Computed values

crystal  symmetry  system  theory  remark  result
Si0.5Ge0.5(100)-(2×1), with one F on each dimer atom  -  etch step F(g) → F (on its neighbour Ge), with none of the surface's bonds parted, though Ge-Ge is stretched to 3.0 Å (the first reaction of F• near the Si-Ge back bond of (*Ge)2(*GeF)SiF), near the site: one Ge atom starts bonded to Si at 2.38, Ge at 2.44, Ge at 2.45, Ge at 2.45 Å, 1.22 nm² cell  r2SCAN+rVV10  this method missed its lab check on barriers; another bond may react more easily; no saddle was found; one random arrangement of the alloy; semilocal DFT tends to lower or remove radicals' barriers  activation barrier (from the start of the path) 0.00 eV
alpha-quartz SiO<sub>2</sub>  -  N<sub>O</sub>–Li<sub>i</sub> pair, charge -1, spin 1/2, about C1 symmetry, nucleus: O with 2 Si at 1.60 to 1.74 Å and 1 Li at 1.85 Å, 1.74 Å from the atom with the most spin  hybrid DFT (HSE06)  this charge is never the stable one  principal ¹⁷O hyperfine value (smallest in size) -159 MHz; principal ¹⁷O hyperfine value (middle in size) -161 MHz; principal ¹⁷O hyperfine value (largest in size) -201 MHz; core-polarization part of the isotropic ¹⁷O hyperfine coupling 7.99 MHz
COH adsorbed on θ-CuAl<sub>2</sub>(101) (Al/Cu-terminated)  -  -  RPBE//rev-vdW-DF2  the same calculation in rev-vdW-DF2 missed its lab check  formation energy (against CH4(g), H2O(g) and H2(g)) 3.33 eV
a-InGaO (In:Ga = 1:5)  -  O atom (bonded to 3 Ga; 3.28 Å from the defect) at an O vacancy holding one H (charge -1; as H on metal; the missing O was bonded to 3 Ga; nearest metals Ga at 1.8 Å, Ga at 1.8 Å, Ga at 2.6 Å, Ga at 3.4 Å and Ga at 3.5 Å)  HSE06 on r2SCAN geometries  such values missed their lab check; a learned potential made the glass; metals trap two of the electrons, and in HSE06 such forms are almost never as stable as charge +1; includes a lasting rearrangement of the glass  quadrupole coupling C_Q of ¹⁷O 4.92 MHz
amorphous In-Ga-Zn oxide (In:Ga:Zn = 1:2:1)  -  In atom (with a share of the trapped electrons; neighbours O at 2.08, 2.19, 2.31 and 2.38 Å; nearest metal Ga at 2.71 Å; 3.11 Å from the defect) at an O vacancy holding one H (charge -1; as H on metal; the missing O was bonded to 1 In and 2 Ga; nearest metals Ga at 1.9 Å, In at 2.0 Å, Ga at 2.5 Å, Zn at 2.7 Å and In at 3.1 Å)  HSE06 ΔSCF on r2SCAN geometries  not checked against measurements; a learned potential made the glass; metals trap two of the electrons, and in HSE06 such forms are almost never as stable as charge +1; includes a lasting rearrangement of the glass; without the cell's charged background, about 0.2 eV higher per unit of positive charge  core-level In 3d binding-energy shift (relative to its element's mean in the defect-free film) -0.31 eV
C  Fd-3m  Al on C's site next to B on C's site, charge -1, spin 1/2, about C3v symmetry, nucleus: C with 1 B at 1.54 Å and 3 C at 1.54 Å, 1.54 Å from the atom with the most spin, mean of 3 alike  PBEsol on HSE06 geometries  -  isotropic ¹³C hyperfine coupling a -8.68 MHz; axial ¹³C hyperfine coupling b (A∥ = a + 2b) 2.97 MHz; net spin on the atom (in its Voronoi cell) 0.023 electrons
Cl-modified MgO(100) (O → 2 Cl, 0.7 per nm²), initially bare  -  recoil ejection of MgCl from the surface, Mg at z<sub>top</sub> − 2.45 Å (z<sub>top</sub> = highest atom), MgCl kicked as one unit along the outward normal with its shared ligands, bonded to the surface via 4 Mg-O and 3 Cl-Mg, A = 1.41 nm², T = 0 K, 15.18 eV recoil, single trajectory  r2SCAN molecular dynamics  -  force pulling the MgCl back (at 68.51 fs) 2.69 eV/Å; force pulling the MgCl back (at 85.85 fs) 1.98 eV/Å; force pulling the MgCl back (at 106.07 fs) 1.46 eV/Å; force pulling the MgCl back (at 135.38 fs) 0.57 eV/Å
tetragonal SrTiO<sub>3</sub>  I4/mcm, No. 140  Zn<sub>Ti</sub> center, net spin moment: 0 μB for charge 0, 1 μB for charge -1  hybrid DFT (HSE06)  one charge is never the lowest (negative U); one vibration describes it poorly; depends on the cell's size; may include a distortion of the host itself; from an extrapolated curve; such barriers missed their lab check, and real ones can be far lower  classical capture barrier from the configuration-coordinate curves (electron capture at charge 0) 0.32 eV; Marcus capture barrier (electron capture at charge 0) 0.15 eV; Marcus capture barrier (hole capture at charge -1) 0.39 eV
Si<sub>4</sub>O<sub>5</sub>N<sub>2</sub> on (001)-oriented Si  -  Si dangling bond (backed by three Si, a model of the Pb1 centre) with Sb in place of the Si near the interface, at a depth of 1.1 Å in the Si from interface 2  hybrid DFT (HSE06)  one site in one model; a metastable level; this method missed its lab check  transition level above valence band of Si (+2/+1) 0.15 eV
a shorted capacitor of wurtzite Al0.67Sc0.33N (0001) between Pt(111) electrodes  -  8 cation planes thick, ordered alloy with zigzag chains of the rarer cation, fcc Pt strained to fit the film, abrupt single-domain model, with Al in place of the metal of the electrode's first plane at its top interface, polarized away from the top interface, planes counted from the interface that the polarization points away from  r2SCAN+rVV10  not checked against measurements; an electrode reconstructed  density of states at the Fermi level in cation plane 1 0.0064 per eV per cation; density of states at the Fermi level in cation plane 2 0.0024 per eV per cation; density of states at the Fermi level in cation plane 3 0.00023 per eV per cation; density of states at the Fermi level in cation plane 4 9e-05 per eV per cation; density of states at the Fermi level in cation plane 5 0.00043 per eV per cation; density of states at the Fermi level in cation plane 6 0.00087 per eV per cation
gaseous BCl2(Me-amd)  -  name: dichloro(N,N'-dimethylacetamidinato)borane  binary-encounter-Bethe (BEB) theory on G0W0 levels//ωB97X-D3(BJ)  not checked against measurements  electron energy at the peak of the ionization cross section 72 eV
a-InGaZnO (In:Ga:Zn = 2:1:3)  -  O atom (bonded to 1 In, 1 Ga and 2 Zn; 3.27 Å from the defect) at an O vacancy holding one H (charge +1; as H on metal; the missing O was bonded to 1 In, 1 Ga and 2 Zn; nearest metals Zn at 1.8 Å, Zn at 1.9 Å, In at 2.2 Å, Ga at 2.3 Å and Zn at 3.4 Å)  HSE06 on r2SCAN geometries  such values missed their lab check; a learned potential made the glass  quadrupole coupling C_Q of ¹⁷O 2.47 MHz